[BLYP] orthorhombic ordered Sn₀.₅Ge₀.₂₅Si₀.₂₅ (space group Pmm2): electronic DOS in a window of about ±0.2 eV centered on the Fermi energy = 0.110 states/eV per atom
[hybrid DFT (HSE06)] rhombohedral CrSe₂ (chromium diselenide) (space group R3̄m): electronic DOS in a window of about ±0.2 eV centered on the Fermi energy = 0.372 states/eV per atom, degree of spin polarisation around E_F = 34.40 %, maximum site-projected spin moment = 2.989 μB